BEEF-vdW gives a substitutional In impurity at the Ge site (In_Ge) (site 2 of 2) in Sn2Ge4Te7 (space group R-3m, no. 166) (1/16 substitution) (remark: doubtful: it includes the strain energy of another functional's geometry) an energy of substitution of -0.40 eV. r²SCAN predicts that a substitutional Au impurity at the Ir site (Au_Ir) (next to 8 Ir and 4 Ru) in RuIr3 (space group P4/mmm, no. 123) (1/24 substitution) has an energy of substitution of 1.42 eV. HSE06 gives a substitutional Cl impurity at the Se site (Cl_Se) in Mg2CuGaSe4 (space group I-42m, no. 121) (1/20 substitution) an energy of substitution of 0.61 eV. r²SCAN+D3(BJ) gives a substitutional Au impurity at the Bi site (Au_Bi) (3-fold site) in laitakarite (Bi4Se3) (space group R-3m, no. 166) (1/16 substitution) an energy of substitution of 1.09 eV. HSE06 gives a substitutional Zr impurity at the Hf site (Zr_Hf) in Hf2V3Rh (space group R-3m, no. 166) (1/8 substitution) (remark: doubtful: it includes the strain energy of another functional's geometry) an energy of substitution of 0.10 eV. rVV10 predicts that a substitutional P impurity at the Te site (P_Te) in GeBiTe3 (space group P-31m, no. 162) (1/18 substitution) has an energy of substitution of 0.95 eV. SevenNet-0 (machine-learned potential) gives a substitutional Se impurity at the B site (Se_B) in YB6 (space group Pm-3m, no. 221) (1/24 substitution) an energy of substitution of 1.56 eV. SevenNet-l3i5 (machine-learned potential) predicts that a substitutional Ni impurity at the Zn site (Ni_Zn) (5-fold site) in Sr2Au4AgZn3 (space group C222, no. 21) (1/9 substitution) has an energy of substitution of 0.81 eV. r²SCAN+D3(BJ) predicts that a substitutional I impurity at the Te site (I_Te) in Na5CuO2Te (space group P4/mmm, no. 123) (1/4 substitution) has an energy of substitution of 0.37 eV. PBEsol predicts that Pb substituting for Na in Na2AgP (space group Cmcm) (1 in 16) has an energy of substitution of 1.28 eV. PET-OMat-S (machine-learned potential) gives Ge substituting for As (site 3 of 5) in In2Ga6As5Sb3 (space group P3m1) (1 in 15) an energy of substitution of 0.82 eV. MACE-MPA-0 (machine-learned potential) gives Bi substituting for Pb (site 1 of 3) in Pb4Sn4Se3Te5 (space group Cm) (1 in 8) an energy of substitution of 0.52 eV. PBEsol gives a substitutional Ir impurity at the Ru site (Ir_Ru) in MgSc3Ru2 (space group P4/mmm, no. 123) (1/8 substitution) an energy of substitution of -1.00 eV. r²SCAN predicts that a substitutional Ta impurity at the Y site (Ta_Y) in Y2IrPt3Al4 (space group P-4m2, no. 115) (1/8 substitution) has an energy of substitution of 3.42 eV. r²SCAN predicts that Na substituting for Rb in α-RbN3 (space group I4/mcm) (1 in 8) has an energy of substitution of 0.62 eV. TM predicts that a substitutional Si impurity at the As site (Si_As) (site 1 of 2) in Al3PAsSb (space group P3m1, no. 156) (1/8 substitution) (remark: doubtful: it includes the strain energy of another functional's geometry) has an energy of substitution of 1.54 eV. PET-MAD-S 1.6 (machine-learned potential) gives a substitutional Zn impurity at the Al site (Zn_Al) (site 2 of 7) in InAl7As8 (space group R3m, no. 160) (1/21 substitution) an energy of substitution of 0.88 eV. HSE06 gives a substitutional Be impurity at the Pb site (Be_Pb) in PbSe2 (space group I4/mcm, no. 140) (1/8 substitution) (remark: doubtful) an energy of substitution of 0.71 eV. HSE06 predicts that a substitutional Cu impurity at the Ir site (Cu_Ir) in IrIn6 (space group P4/mmm, no. 123) (1/4 substitution) (remark: doubtful) has an energy of substitution of 0.81 eV. WC predicts that a substitutional Ta impurity at the Nb site (Ta_Nb) (site 2 of 2) in HfNb2Mo3N6 (space group P312, no. 149) (1/6 substitution) (remark: doubtful: it includes the strain energy of another functional's geometry) has an energy of substitution of 0.09 eV. r²SCAN+D3(BJ)+SOC predicts that a substitutional Hf impurity at the Zr site (Hf_Zr) in Zr2Ir3PtSi4 (space group C222, no. 21) (1/6 substitution) (remark: doubtful: it includes the strain energy of another functional's geometry) has an energy of substitution of 0.46 eV. PBEsol gives a substitutional Zr impurity at the Hf site (Zr_Hf) in HfPd6Al (space group P4/mmm, no. 123) (1/4 substitution) an energy of substitution of 0.13 eV. PET-OMat-S (machine-learned potential) predicts that a substitutional Br impurity at the Te site (Br_Te) in CoTe (space group P4/nmm, no. 129) (1/16 substitution) (remark: doubtful: it includes the strain energy of another functional's geometry) has an energy of substitution of 0.62 eV. MACE-MPA-0 (machine-learned potential) predicts that a substitutional Pd impurity at the Co site (Pd_Co) (site 2 of 2) in FeCo3Al4 (space group P4/mmm, no. 123) (1/12 substitution) has an energy of substitution of -0.23 eV. r²SCAN+rVV10 gives a substitutional Sc impurity at the Fe site (Sc_Fe) in epsilon-FeSi (space group P2_13, no. 198) (1/32 substitution) (remark: doubtful: it includes the strain energy of another functional's geometry) an energy of substitution of 0.43 eV. PBEsol gives Sc substituting for Hf in HfPtNiZn (space group I-4m2) (1 in 8) an energy of substitution of -0.26 eV. r²SCAN+rVV10 gives a substitutional Fe impurity at the Cu site (Fe_Cu) in CoCuSn4 (space group P4/mmm, no. 123) (1/4 substitution) an energy of substitution of 0.59 eV. PBEsol predicts that a substitutional Al impurity at the Si site (Al_Si) in HfSn2SiO8 (space group I-4m2, no. 119) (1/4 substitution) has an energy of substitution of 2.57 eV. PBEsol predicts that a substitutional Si impurity at the Ti site (Si_Ti) in Ti2Ag (space group I4/mmm, no. 139) (1/18 substitution) has an energy of substitution of -0.82 eV. HSE06 predicts that V substituting for Sn in Ca2SnO4 (space group Pbam) (1 in 4) has an energy of substitution of -2.59 eV. SevenNet-0 (machine-learned potential) predicts that a substitutional Re impurity at the Pb site (Re_Pb) in tetragonal perovskite PbTiO3 (1/8 substitution) has an energy of substitution of 2.90 eV. HSE06 gives a substitutional Pb impurity at the Nb site (Pb_Nb) (4-fold site) in Nb5Si3 (space group Fmmm, no. 69) (1/20 substitution) (remark: doubtful: it includes the strain energy of another functional's geometry) an energy of substitution of 5.51 eV.